With DFT-r2SCAN, we obtain for V₅MoFe₄(110) in P4/mmm, tetragonal (slab thickness = 4.1 Å) (remark: doubtful) an avg. NN distance rNN of 2.427 Å, a height difference between the highest and lowest nuclei in the film of 2.144 Å and a shortest interatomic distance of 2.406 Å.
Calculations on a Sb-on-Bi substitution (Sb_Bi) in CaCuBi in P4/nmm, tetragonal (1 out of 8) with DFT-HSE06 yield a substitution energy of -0.49 eV.
With BEEF-vdW, we obtain for BaMgAu₂(11-20) in R-3m, rhombohedral (slab thickness = 14.1 Å) (remark: doubtful: it includes the strain energy of another functional's geometry) a surface energy per unit area of 0.60 J m-2.
With DFT-HSE06, we obtain for ScHfCo₂(110) in P4/mmm, tetragonal (slab thickness = 6.6 Å) a calculated VBM–CBM gap of 0.00 eV.
Calculations on scheelite LiYF₄(001) (slab thickness = 5.3 Å) with MGGAC yield an EA of 1.30 eV.
With PET-OMat-S (machine-learned potential), we obtain for Mn₄CoTe₆ in R-3, rhombohedral an elastic constant C44 of 29.29 GPa, a largest normal-mode wavenumber at the simulation cell's Brillouin-zone center of 179.0 cm^-1, a mixing enthalpy with respect to R-3 Co₅Te₆ and R-3 Mn₅Te₆ of 19.09 meV atom⁻¹, a Poisson's ratio (Voigt–Reuss–Hill average) of 0.226, a polycrystalline longitudinal elastic wave velocity vl of 3.061 km/s and a transverse sound velocity vt of the polycrystalline aggregate of 1.821 km/s.
With MACE-MPA-0 (machine-learned potential), we obtain for Ag₆Al in R-3, rhombohedral a softest optical mode frequency at q = 0 (negative if unstable) of 71.26 cm^-1.
Calculations on SrAg₅Se₄(100) in Immm, orthorhombic (slab thickness = 8.4 Å) with DFT (LDA) (remark: doubtful: it includes the strain energy of another functional's geometry) yield a surface energy per unit area of 0.56 J m-2.
Calculations on bcc Fe(110) in Im-3m, cubic (slab thickness = 11.8 Å) with DFT-HSE06 yield an electron work function of 5.04 eV. In the lab, it shows a work function of 5.05 eV (bcc, single crystal, (110) face).
Calculations on I substituting for S in LaCu2Bi2S2O4 in C2/m (1 in 8) with r2SCAN+D3(BJ)-ATM yield a substitution energy of -0.33 eV.
Calculations on the (11-20) surface of CsNiBr3 in P63/mmc (14.8 Å film) with DFT-HSE06 yield a net magnetic moment μ of 0.40 Bohr magnetons per atom.
Calculations on a Pb-on-Zr substitution (Pb_Zr) (15-fold site) in Zr₃AlS in Cmcm, orthorhombic (1 out of 18) with r2SCAN+SOC yield an average DOS within approximately ±0.4 eV of the Fermi level of 0.557 states/eV per atom.